Calculated properties

HSE06 on r²SCAN+rVV10 geometries gives a 4-layer stack of H-MoTe2 in AbA BcB CaC BcB stacking (anion positions in capital letters, lowest atomic plane first) (remark: not checked against measurements) a layer-resolved CBM weight (layer 1, numbered bottom to top) of 27 %, a layer-resolved CBM weight (layer 2, numbered bottom to top) of 40 %, a layer-resolved CBM weight (layer 3, numbered bottom to top) of 23 % and a layer-resolved CBM weight (layer 4, numbered bottom to top) of 10 %. rev-vdW-DF2 predicts that H2 on the (10-15) surface of ruthenium precovered with 8.9 oxygen atoms per nm² (periodic surface cell of 1.35 square nanometres) (remark: the search may have missed a lower arrangement of the layer) has a net QTAIM charge on the adsorbate of 0.06 e, an adsorption-induced work function change of -0.16 eV and a highest harmonic vibrational frequency of the adsorbate of 3295 cm⁻¹. r²SCAN ΔSCF on r²SCAN+rVV10 geometries predicts that a C atom (in C2H6In; bonded to 3 H and In; one of 2 alike) of reacted InMe3 (split into C2H6In (on Ge and O) and CH3 (on Si)) on Si0.5Ge0.5(100) with OH and H coadsorbed at the Si and Ge sites, respectively, of every dimer, on alternate sides of the row (coverage 0.82 × 10¹⁴ cm⁻²) (remark: not checked against measurements; one random arrangement of the alloy; other products may be lower) has a C 1s core-electron binding energy shift (ΔCEBE) from C attached to 3 H and one In in gaseous Me3In of -1.43 eV, an initial-state part of the C 1s shift (relative to C bonded to 3 H and In in gaseous InMe3) of 0.24 eV and a final-state (screening) part of the C 1s shift (relative to C bonded to 3 H and In in gaseous InMe3) of -1.67 eV. r²SCAN with HSE06 band edges predicts that a bismuth substitutional on zinc (Bi_Zn) in GaInZnO4 [R3m] (growth conditions chosen to minimise the dopant's formation energy, chemical potentials of 0 eV (Bi) and -1.15 eV (Zn) referenced to the elements) (remark: an unsure finite-size correction; not checked against measurements) has a ΔEf(q = +3) with the Fermi energy at the VBM of -3.22 eV. r²SCAN predicts that the (21-33) twin boundary in hcp Re (remark: not checked against measurements) has a work of separation from the relaxed surface energies of the pristine crystal of 5.94 J/m² and an energy per unit area to cleave the defect-free crystal along the boundary planes of 7.44 J/m². optB88-vdW//rev-vdW-DF2 gives Sc(N(CH3)2)2 adsorbed on Al/Sc-terminated Al3Sc(111) (remark: the same calculation in rev-vdW-DF2 missed its lab check) a ΔE_form (ref. Sc(s), CH4(g), NH3(g), H2(g)) of 0.88 eV. PBEsol on r²SCAN geometries predicts that shear displacement of 1/3[1-100] across the (0001) slip plane in AlN [P63mc] (slip between the narrowly spaced planes (glide set), 10×10²⁰ conduction electrons per cubic centimetre) (remark: not checked against measurements) has an unstable stacking fault energy γ_usf with relaxation only normal to the slip plane of 2164 mJ/m² and a generalised stacking fault energy at complete slip, with relaxation restricted to the normal direction of -27.5 mJ/m². RPBE//rev-vdW-DF2 gives the reaction Mo(CO)6* → Mo(CO)5* + CO* on Si-terminated tetragonal MoSi2(112) precovered with 2.4 Cl per nm² (periodic surface cell of 1.65 square nanometres) (remark: the reactant is unbound in this method, so this means little) an activation energy from the adsorbed reactant of 1.68 eV. transition-state theory on rev-vdW-DF2//r²SCAN+rVV10 predicts that the reaction [C2H4S]H* + RuO4 → [C2H4S]ORuO2(OH)* at a full inhibitor layer of ethanethiol (bound by EtSH → C2H5S* + ½ H2; 6.1 per nm²) on bare (111) face of copper (1.48 nm² supercell, gas pressure 10 Pa) (remark: not checked against measurements; a product has no bond to the surface, and might desorb; each molecule is taken to wait as the bound ion; other bonds change too; the adsorbed precursor is ionized, so this holds only at about one per cell; with estimated vibrations) has a log10 of the net turnover frequency in s⁻¹ at 150 °C, neglecting competing reactions of -3.8, a log10 of the net turnover frequency in s⁻¹ at 250 °C, neglecting competing reactions of -3.1 and a log10 of the net turnover frequency in s⁻¹ at 350 °C, neglecting competing reactions of -3.1. ωB97M-V//ωB97X-D3(BJ) predicts that the breakup of free Ni(C2H4)(CO)3⁺ into the CO⁺ fragment ion and its neutral partner Ni(C2H4)(CO)2 (remark: not checked against measurements; the double hybrid and the other functionals disagree) has an E_diss at 0 K of 7.59 eV. PBE0-D3(BJ) on r²SCAN+rVV10 geometries predicts that the reaction Si-O + H2 → Si-H + H-O of one molecule with one Si-O bond in organosilicate glass (SiCOH) with two methyl groups to three Si (modelled as Si27C18O45H54) (at one 1.64 Å bond picked as typical, with the attacked Si bonded to 3 O and 1 C, and the leaving O to 2 Si at an angle of 134° to the bond) (remark: barely checked against measurements; the glass is a bond-switching model; probably about 0.2 eV too low, to judge by coupled cluster on molecules) has a transition-state energy relative to the gas-phase molecule and pristine glass of 2.68 eV and an ETS − E(lowest state of the molecule beside the bond) of 2.79 eV. ωB97X-D3(BJ) gives the silyl-transfer reaction NbCl5 + SiH2Cl2 → Nb(SiHCl2)Cl4 + HCl in the gas phase a Nb-Si distance (new bond, first product) of 2.55 Å, a Mayer bond order between the newly bonded Nb and Si atoms in the first product of 0.91, a Nb Hirshfeld charge (first product) of 0.60 e, a newly formed H–Cl bond distance in product 2 of 1.28 Å and a H–Cl Mayer bond order in the second product (new bond) of 0.99. PBEsol on r²SCAN geometries predicts that Ge on B's site at the intrinsic stacking fault on (111) in BN [F-43m] (charge +1) (remark: not checked against measurements) has a dopant segregation energy at the site closest to the fault plane, taken from the side of the polar fault with the lower dopant energy, negative values meaning segregation is favored of -0.230 eV. rev-vdW-DF2//r²SCAN+rVV10 gives the reaction [C5H7O2]* + HfCpCl3 → Cl* + [C5H7O2]Hf(C5H5)Cl2 (HfCpCl3 = trichloro(cyclopentadienyl)hafnium) at a full inhibitor layer of acetylacetone (enol) (bound by Hacac + NH2* → C5H7O2* + NH3; 3.4 per nm²) on NH2/NH-terminated amorphous Si3N4 (4.3 NH2/nm², 4.3 NH/nm²) (1.16 nm² periodic slab model) (remark: not checked against measurements; from a constrained structure, not a true saddle; its edge-sharing tetrahedra may be unusually reactive; one patch of a glass that a learned potential made; the slab has a lower form) an apparent activation energy relative to the separated reactants of 3.36 eV and a surface reaction barrier starting from the adsorbed state of 4.36 eV. harmonic transition-state theory on RPBE//rev-vdW-DF2 gives H atom transfer from adsorbed CH3CHCH2 to the Al-terminated θ-CuAl2(001) surface, leaving CH2CHCH2* a base-10 logarithm of the forward reaction rate constant in s⁻¹ at 200 °C of 0.4, a base-10 logarithm of the forward reaction rate constant in s⁻¹ at 300 °C of 2.6, a base-10 logarithm of the forward reaction rate constant in s⁻¹ at 400 °C of 4.2, a log10 of the backward rate constant in site⁻¹ s⁻¹ at 300 °C and unit coverages of 5.1 and a log10 γ at 300 °C, γ = reaction probability per gas-surface collision of -11.3. HSE06 predicts that a phosphorus substitutional on tin (P_Sn) in alpha-SnO [P4/nmm] (chemical potentials referenced to the elemental phases) (remark: an unsure finite-size correction; not checked against measurements) has a defect formation energy at mid-gap of 0.51 eV, a most stable charge state with the Fermi level at midgap of 1 e and a ΔEf(q = +1) with the Fermi energy at the VBM of 0.33 eV. PBEsol (partly with r²SCAN force constants) + T-matrix and Boltzmann transport gives a phosphorus substitutional on indium (P_In) in wurtzite InN (+2 charge state, 1 × 10²⁰ defects per cm³, at 300 K within the relaxation time approximation, excluding scattering by free carriers) (remark: the same calculation in r2SCAN missed its lab check on dopants that give free carriers; the defect's scattering is probably a little low; the host's gap nearly or wholly closes in this functional) a frequency below which phonons contribute 50% of κL of 1.5 THz and a MFP at the 50% point of the phonon thermal conductivity accumulation function of 460 nm. ωB97M-V//ωB97X-D3(BJ) predicts that the gas-phase dissociative ionization e⁻ + PMe2(OtBu) → PMe2 + OtBu⁺ (rearranged) + 2 e⁻ (remark: not checked against measurements) has a 0 K thermochemical threshold energy of 9.53 eV. LC-ωPBE-D3(BJ)/SMD//B3LYP-D4 predicts that Ga–O bond cleavage in Ga(OH)2(H2O)-OGa(OH)2(H2O) (a cluster model of Ga2O3) by OH⁻ in aqueous solution (hydrolysis reaction, 3 additional explicit waters, etchant concentration 1 mol/L) (remark: this method missed its lab check; the metal has fewer neighbors than in many solids, so may react far more easily than its film; the metal may hold too few waters; ωB97M-V's barriers on metals are below measured ones; forms with a further bridge, which can be much lower, were left out) has an activation free energy at 25 °C (largest rise from the reactants or any earlier minimum) of 29.6 kJ mol⁻¹ and a log10(k_Eyring/s⁻¹) per bond at 25 °C with 1 mol/L etchant of 7.6. r²SCAN + Boltzmann transport with a constant mean free path predicts that orthorhombic Cu2GeSe3 [Imm2] (r²SCAN meta-GGA geometry, axes labelled b, c, a from longest to shortest) (remark: this method missed its lab check; it has a gap, or nearly one, in some functional, so may be no metal; a component's sign depends on the scattering that is assumed; so anisotropic that a polycrystal's value can lie far from the mean) has an initial slope dρ_H/dB of the ordinary Hall resistivity for B ∥ a at 295 K (negative if electron-like) of -93.8 ×10⁻¹⁰ m³/C, an initial slope dρ_H/dB of the ordinary Hall resistivity for B ∥ b at 295 K (negative if electron-like) of 56.0 ×10⁻¹⁰ m³/C, an ordinary part of the weak-field Hall coefficient at 295 K for H//c (RH < 0 if electron-like) of -88.7 ×10⁻¹⁰ m³/C and a low-field ordinary Hall constant at 295 K, averaged over field directions (positive if hole-like) of -42.2 ×10⁻¹⁰ m³/C. HSE06 gives a regular Si-O bond near the interface of HfO2/SiO2 on Si0.75Ge0.25(001) strained to Si (0.5 Å into the amorphous SiO2 from interface 1, the upper (001) face of Si0.75Ge0.25 against SiO2, total charge 0, reaction: Si-O + H2 → Si-H + H-O) (remark: one path at one site in one model; may include a change elsewhere in the stack; not checked against measurements) a reverse activation energy of 1.04 eV. HSE06-D3(BJ)//r²SCAN+rVV10 gives the reaction O-H* + HfCp(NMe2)3 → O-Hf(NMe2)3* + CpH (HfCp(NMe2)3 = (cyclopentadienyl)tris(dimethylamido)hafnium) on methylated amorphous SiO2 (a model of SiOCH), with 2.8 Si-CH3 and 1.4 OH per nm² (1.45 nm² cell) (remark: r2SCAN+rVV10 missed its lab check on barriers; one patch of a glass that a learned potential made; the slab may have a lower form) a surface reaction barrier starting from the adsorbed state of 1.19 eV and an apparent activation energy relative to the separated reactants of 0.11 eV. rev-vdW-DF2 predicts that the reaction Al(N(CH3)2)2(EtCp)* → Al(N(CH3)2)(EtCp)* + N(CH3)2* on Al/Co-terminated CoAl(110) (remark: this method puts whole depositions too far uphill) has a ΔEr (each adsorbed species calculated separately) of 0.01 eV. scalar-relativistic r²SCAN predicts that an isolated neutral Ru–Cs atom pair (pair potential normalized to the Coulomb repulsion of the bare nuclei, lowest electronic state obtained) (remark: not checked against measurements) has a screening function at an interatomic distance of 1.4 Å of 0.00186, a screening function at an interatomic distance of 1.5 Å of 0.00126, a screening function at an interatomic distance of 1.6 Å of 0.000830, a screening function at an interatomic distance of 1.8 Å of 0.000309, a screening function at an interatomic distance of 2 Å of 6.72e-05 and a screening function at an interatomic distance of 2.2 Å of -2.36e-05. PBEsol on r²SCAN geometries gives Ga on Ti's site in amorphous Ti42C17N41 (mean over sites) (remark: not checked against measurements; a learned potential made the glass) a substitution energy relative to bulk Ga and bulk Ti of 3.83 eV. rev-vdW-DF2 predicts that Si(CH3)(OH)* → CH3* + SiOH* on W(110) has a stretched C-Si bond length in the TS geometry (bond breaking) of 2.20 Å, an abs(ν_imag) at the TS, rigid slab of 193 cm⁻¹, a net atomic Bader charges summed over the adsorbate in the transition state of -0.37 e and an E_ZPE(TS) − E_ZPE(IS) of -0.05 eV. PBE0-D3(BJ)//ωB97X-D3(BJ) predicts that the reaction BOF(g) + e⁻ → BF⁺(g) + O(g) + 2e⁻ (remark: not checked against measurements) has a 0 K thermochemical threshold energy of 18.30 eV. TASK gives Si on C's site near the interface of SiO2 on the polar faces of 4H-SiC (5.8 Å into the 4H-SiC from interface 2, the C face, (000-1), of 4H-SiC against SiO2, at a site bonded to 4 Si) (remark: one site in one model; the same calculation in HSE06 missed its lab check) a +1/0 CTL referenced to the 4H-SiC VBM of 0.14 eV. HISS predicts that a cadmium substitutional on silicon (Cd_Si) in 4H-SiC [P63mc] (hexagonal Si site, spin moment 2 μB in charge state 0 and 1 μB in charge state -1) (remark: such values missed their lab check) has a vertical emission energy for recombination of a conduction band electron with the defect in charge state 0 of 2.13 eV, an E_opt (vertical), electron photoionization to the conduction band from charge -1 of 2.87 eV, a vertical emission energy for radiative hole capture at charge state -1 of 0.81 eV and a vertical photoionisation energy for hole release from charge state 0 of 1.55 eV. PBEsol on r²SCAN geometries predicts that hafnium diffusion by exchange with a vacancy in Al3Ti [I4/mmm] (substitutional on the Al site, paired with V_Al) (remark: the same calculation in r2SCAN missed its lab check; an upper bound) has an activation energy of diffusion at a fixed vacancy concentration of 0.96 eV. scalar-relativistic r²SCAN gives an isolated neutral Se–Hf atom pair (energetically lowest electronic state obtained) a HOMO energy at 0.35 Å of -5.63 eV, a HOMO energy at 0.4 Å of -4.90 eV, a HOMO energy at 0.45 Å of -4.68 eV, a HOMO energy at 0.5 Å of -4.71 eV, a HOMO energy at 0.6 Å of -6.33 eV and a HOMO energy at 0.7 Å of -4.65 eV. HSE06 gives a platinum substitutional on molybdenum (Pt_Mo) in 2H-MoS2 [P63/mmc] (remark: spin-orbit coupling matters here, and is left out; less sure for a partly filled d or f shell; a charge may not be stable) a trap level Et − Ev (-/2-) of 1.39 eV and a trap depth Ec − Et (-/2-) of 0.06 eV.